Calculated properties

According to r²SCAN, an O vacancy holding one H in amorphous InGaZnO4 (charge -1, with H bonded to Zn at 1.72 Å, In at 1.91 Å, and 2.51 Å from the nearest O) (remark: a learned potential made the glass; this method's wavenumbers just missed their lab check) has a frequency of the highest harmonic H mode of 1420 cm⁻¹ and a Bader charge of the hydrogen atom of -0.47 e.
According to r²SCAN, V_O containing one H in a-In2O3 (charge +1, with H bonded to In at 1.88 Å, In at 2.35 Å, In at 2.42 Å, and 2.86 Å from the nearest O) (remark: a learned potential made the glass; this method's wavenumbers just missed their lab check) has a frequency of the highest harmonic H mode of 1215 cm⁻¹ and a Bader charge of the hydrogen atom of -0.46 e.
At the r²SCAN level, V_O containing one H in a-Ga2O3 (charge -1, with H bonded to Ga at 1.54 Å, and 2.34 Å from the nearest O) (remark: a learned potential made the glass; this method's wavenumbers just missed their lab check) shows a frequency of the highest harmonic H mode of 2031 cm⁻¹ and a Bader charge of the hydrogen atom of -0.38 e.
At the r²SCAN level, a substitutional H on an O site in amorphous gallium zinc oxide (Ga/Zn = 1/1) (charge -1, with H bonded to Zn at 1.65 Å, Zn at 1.70 Å, and 2.54 Å from the nearest O) (remark: a learned potential made the glass; this method's wavenumbers just missed their lab check) shows a frequency of the highest harmonic H mode of 1594 cm⁻¹ and a Bader charge of the hydrogen atom of -0.43 e.
At the r²SCAN level, a substitutional H on an O site in amorphous indium gallium oxide (In/Ga = 2/1) (charge +1, with H bonded to Ga at 1.77 Å, Ga at 1.79 Å, and 2.60 Å from the nearest O) (remark: a learned potential made the glass; this method's wavenumbers just missed their lab check) shows a frequency of the highest harmonic H mode of 1398 cm⁻¹ and a Bader charge of the hydrogen atom of -0.48 e.
According to r²SCAN, a substitutional H on an O site in amorphous indium zinc oxide (In/Zn = 1/1) (charge -1, with H bonded to Zn at 1.66 Å, Zn at 1.81 Å, and 2.36 Å from the nearest O) (remark: a learned potential made the glass; this method's wavenumbers just missed their lab check) has a frequency of the highest harmonic H mode of 1508 cm⁻¹ and a Bader charge of the hydrogen atom of -0.43 e.
At the r²SCAN level, a substitutional H on an O site in amorphous gallium zinc oxide (Ga/Zn = 2/1) (charge +1, with H bonded to Ga at 1.54 Å, Zn at 2.07 Å, and 2.17 Å from the nearest O) (remark: a learned potential made the glass; this method's wavenumbers just missed their lab check) shows a frequency of the highest harmonic H mode of 2057 cm⁻¹ and a Bader charge of the hydrogen atom of -0.38 e.
At the r²SCAN level, H at an interstitial site in amorphous In-Ga oxide (In:Ga = 3:1 at. ratio) (charge -1, with H bonded to In at 1.70 Å, and 2.53 Å from the nearest O) (remark: a learned potential made the glass; this method's wavenumbers just missed their lab check) shows a frequency of the highest harmonic H mode of 1829 cm⁻¹ and a Bader charge of the hydrogen atom of -0.30 e.
According to r²SCAN, an O vacancy holding one H in amorphous In-Zn oxide (In:Zn = 1:5) (charge -1, with H bonded to In at 1.73 Å, and 2.90 Å from the nearest O) (remark: a learned potential made the glass; this method's wavenumbers just missed their lab check) has a frequency of the highest harmonic H mode of 1714 cm⁻¹ and a Bader charge of the hydrogen atom of -0.40 e.
According to r²SCAN, a substitutional H on an O site in amorphous indium zinc oxide (In/Zn = 1/3) (charge +1, with H bonded to Zn at 1.70 Å, Zn at 1.84 Å, and 2.62 Å from the nearest O) (remark: a learned potential made the glass; this method's wavenumbers just missed their lab check) has a frequency of the highest harmonic H mode of 1264 cm⁻¹ and a Bader charge of the hydrogen atom of -0.46 e.
According to r²SCAN, interstitial H in amorphous In-Ga oxide (In:Ga = 1:2) (charge -1, with H bonded to Ga at 1.53 Å, Ga at 1.89 Å, and 2.31 Å from the nearest O) (remark: a learned potential made the glass; this method's wavenumbers just missed their lab check) has a frequency of the highest harmonic H mode of 2130 cm⁻¹ and a Bader charge of the hydrogen atom of -0.42 e.
At the r²SCAN level, interstitial H in amorphous In-Ga-Zn-O with an In:Ga:Zn atomic ratio of 1:4:1 (charge -1, with H bonded to In at 1.90 Å, In at 2.10 Å, and 2.48 Å from the nearest O) (remark: a learned potential made the glass; this method's wavenumbers just missed their lab check) shows a frequency of the highest harmonic H mode of 1271 cm⁻¹ and a Bader charge of the hydrogen atom of -0.47 e.